Simulation summary

Calculations on tetragonal Rb16Hg7CrF32 in P4/mmm with r2SCAN0 yield a heat of formation of -2.50 eV per atom. Calculations on Zn7FeTa8O28 in P1 with DFT-r2SCAN yield a calculated bandgap of 0.95 eV. With RPBE, we obtain for a tetragonal BaCu2BiSb(112) slab in P4/nmm (remark: relaxed again to a volume 8% larger than its try's) a H adsorption energy (RPBE) of 0.18 eV, a S adsorption energy (RPBE) of -0.93 eV and a DFT-RPBE ΔΔE_ads(H − S) of 1.11 eV. Calculations on a dilute solid solution of phosphorus in CsCl-type iron monosilicide with DFT-PBEsol yield a phosphorus heat of solution of -0.24 eV, a solution energy of P at the solubility limit of 1.12 eV and a ΔV per P atom of 0.8 Å^3. Calculations on rhombohedral Rb4CdP2 in R-3m with r2SCAN+rVV10 yield an average volume per atom of 39.6 Å3/atom. With DFT-r2SCAN, we obtain for Ce3GaN in Pm-3m a volumetric mass density of 7.21 g/cc, an energy above the lowest-energy combination of other phases of -2 meV/atom, a crystal binding energy relative to isolated atoms of 4.86 eV per atom and an electronic density of states at the Fermi level N(EF) of 1.18 per eV per atom. With DFT-HSE06, we obtain for tetragonal BaAg2SnS4 in I-42m a heat of formation of -0.89 eV per atom. With r2SCAN+D4, we obtain for trigonal CuTa2S4 in P3m1 a heat of formation of -1.07 eV per atom. Calculations on cubic Sc3TaN4 in Pm-3m with DFT-r2SCAN yield a volumetric mass density of 7.04 g/cc, an energy above the lowest-energy combination of other phases of 56 meV/atom, a crystal binding energy relative to isolated atoms of 6.87 eV per atom and an electronic density of states at the Fermi level N(EF) of 0.20 per eV per atom. Calculations on the (100) surface of TbNi2GeP in I4mm (slab: large) with RPBE yield a RPBE adsorption energy of CH3 of 0.35 eV. With DFT-r2SCAN, we obtain for Rh2As in Fm-3m a shear modulus G of 80 GPa and a Young modulus of 213 GPa. With DFT-r2SCAN, we obtain for tetragonal Y5Ga2Sb in I4/mcm an average volume per atom of 26.5 Å3/atom.